ordered MoS0.25Se1.75 in P3m1, biaxially strained by +0.5% in the (0001) plane | DFT-PBE | harmonic mean of the directional hole effective masses 1.029 m₀